Computed values

Compound, Symmetry, Case, lab value, Method, Remark, Result
wurtzite AlN(11-20), -, slab thickness = 9.4 Å, "AlN (P63mc): ionisation energy 9.5 eV (air-exposed epitaxial film, unchanged after sputter and anneal, synchrotron ARUPS)", PBEsol, -, ionisation energy 5.90 eV
ScAlN2(11-20), R-3m, slab thickness = 9.2 Å, -, SCAN, -, electron affinity χ 2.59 eV
Ba2SnTiO6, Fm-3m, "Sc on the Sn site, 1 in every 4 substituted", -, LDA, doubtful: it includes the strain energy of another functional's geometry, ΔE_sub -3.77 eV
rutile NiF2, P42/mnm, "Au on the Ni site, 1 in every 8 substituted", -, PBEsol, not the ground state, net μ_spin per cell 13 μ_B; maximum local spin moment 1.694 μ_B
NiCu2Al(110), F-43m, slab thickness = 8.1 Å, -, PBE, -, mean density of states in a window of roughly ±0.2 eV centred on E_F 0.410 states/eV per atom
zinc-blende CdSe, F-43m, "(110) surface, 11.0 Å film", "CdSe (phase not stated): ionisation energy 6.62 eV (single crystal, (110) face, 1x1 surface)", MS2, -, ionisation energy 5.83 eV
ZrSn3Se3S5, P1, -, -, PET-MAD-S 1.6+D3(BJ) (machine-learned potential), -, formation energy from the elements -0.81 eV per atom
calcite CaCO3, R-3c, -, "electronic permittivity 2.683 (calcite, in the basal plane, extrapolated from visible refractive index, refractive index dispersion), refractive index 1.63 (powder, filler pigment), size of the birefringence 0.17 (calcite, at 589 nm)", PBEsol, -, average electronic part of the relative permittivity 2.794; static refractive index n(0) averaged over directions 1.671; double refraction (n_e − n_o) -0.192